According to r²SCAN, CsHgCoH6 (No. 149) (under an applied pressure of 3 GPa) has an atomic volume of 12.7 Å³ per atom.

At the PBEsol level, ScMn2Al5 (No. 139) (biaxial ε_∥ = +0.8%, (001) plane) shows an atomic volume of 15.0 Å³ per atom.

At the WC level, Ba2MgS2Br2 (No. 139) shows an atomic volume of 28.7 Å³ per atom.

At the AM05 level, V3Zn (No. 221) shows an atomic volume of 13.0 Å³ per atom.

According to PBEsol, FeRh2In (No. 123) has an atomic volume of 14.6 Å³ per atom.

According to PET-MAD-S 1.6 (machine-learned potential), Ba2Pt4CuGe3 (No. 115) has an atomic volume of 20.5 Å³ per atom.

At the HSE06 level, Rb2ScSbS4 (No. 10) shows an atomic volume of 25.9 Å³ per atom.

According to r²SCAN+D3(BJ), SiS (silicon monosulfide) (No. 36) has an atomic volume of 22.1 Å³ per atom.

According to HSE06+D3(BJ), C18H8N4Te2 (No. 12) (under an applied pressure of 1 GPa) has an atomic volume of 10.2 Å³ per atom.

At the r²SCAN level, TiW2NiSi4 (No. 6) (+1.2% [010] uniaxial strain) shows an atomic volume of 13.7 Å³ per atom.

At the PBEsol level, La2Cd6SiGe (No. 38) shows an atomic volume of 22.8 Å³ per atom.

At the PET-OMat-S (machine-learned potential) level, Ba2GeTe4 (No. 11) shows an atomic volume of 39.6 Å³ per atom.

At the SevenNet-l3i5 (machine-learned potential) level, Zn4SSeTe2 (No. 115) shows an atomic volume of 25.6 Å³ per atom.

At the MACE-MPA-0 (machine-learned potential) level, FeZn2Al3Ga3 (No. 189) shows an atomic volume of 15.1 Å³ per atom.

At the LAK level, CuAu-ordered GaP0.5As0.5 (No. 115) shows an atomic volume of 22.4 Å³ per atom.

According to r²SCAN, InGa3BAs5 (No. 160) (under an applied pressure of 8 GPa) has an atomic volume of 20.2 Å³ per atom.